compound & space group & case & observed & functional & remark & result \\
\hline
InB6As7 & Fmm2 & - & - & GFN1-xTB (tight binding) & without LO-TO splitting & highest-frequency Γ mode without LO–TO splitting 850 cm-1 \\
PdNiGe4 & R-3m & - & - & PET-OMat-S (machine-learned potential) & - & cell volume per atom 17.2 Å³ per atom \\
Fe$_{2}$Mn$_{3}$Ni$_{3}$ & P-4m2 & at the lattice parameters of Fe$_{2}$Pt$_{3}$Ni$_{3}$ & - & PBE & - & average nearest-neighbour interatomic distance 2.614 angstrom; Mn-site bond length averaged over the 12 nearest neighbours 2.662 angstrom \\
beta-Ga2O3 & C2/m & +1% uniaxial strain along [010] & - & PBE & - & longest O–X distance (X = first-shell neighbor) 2.125 angstrom; average transverse strain -0.273 % \\
LiSbCr$_{4}$O$_{8}$ & Imm2 & - & - & HSE06 & - & total magnetic moment per atom 0.00 μB per atom \\
ZrTi$_{2}$Nb$_{2}$N$_{5}$ & R3m & shear strain of +3% between the [0001] and [1-100] directions & - & PBE & - & calculated band gap E$_{g}$ 0.00 eV \\
zinc-blende HfC & F-43m & - & HfC (Fm-3m): shear modulus 179 GPa (ceramic, 298 K, self-bonded sintered compact), Young's modulus 424.4 GPa (ceramic, 298 K, sample density 11.94 g/cm3) & PBE & - & Hill-averaged shear modulus G$_{H}$ 30.77 GPa; VRH-averaged elastic modulus E 86.72 GPa; elastic constant C$_{11}$ 173.9 GPa; elastic constant C$_{12}$ 151.7 GPa; elastic constant C$_{44}$ 59.04 GPa \\
GdYbAl2O6 & P-3m1 & - & - & MACE-MPA-0+D3(BJ) (machine-learned potential) & - & cell volume per atom 11.9 Å³ per atom \\
RuFe$_{3}$Si$_{4}$ & R3 & - & - & PBEsol & - & formation energy from the elements -0.60 eV/atom \\
Si$_{2}$GeSn & P3m1 & - & - & LDA & - & mean density of states in a window of roughly ±0.2 eV centred on E$_{F}$ 0.247 states/eV per atom \\
MgCd$_{6}$O$_{7}$ & C2/m & - & - & LDA & - & formation energy from the elements -1.57 eV/atom \\
SnGeSi$_{2}$O$_{8}$ & P2/m & - & - & MACE-MPA-0+D3(BJ) (machine-learned potential) & - & Hill-averaged shear modulus G$_{H}$ 147.6 GPa; VRH-averaged elastic modulus E 368.4 GPa \\